formula; system; method; remark; ⁷¹Ga C_Q [MHz]
amorphous InGaO_x (In/Ga = 1/5); Ga atom (bonded to 4 O at 1.83 to 1.90 Å), defect-free quenched configuration #6; LAK on r2SCAN geometries; "such values missed their lab check; a learned potential made the glass"; 14.9